Simulation summary

Task: estimate the the RPA on formation and cohesion (on r2SCAN's orbitals) result for Zr3Nb2Ge3 [P63/mcm] (remark: from hcp Zr).
Answer: formation energy by the RPA -0.80 eV per atom

Task: estimate the the RPA on formation and cohesion (on r2SCAN's orbitals) result for BaLa$_2$SnTe$_2$ [Pmmn, orthorhombic] (remark: from white Sn).
Answer: formation energy by the RPA -1.54 eV per atom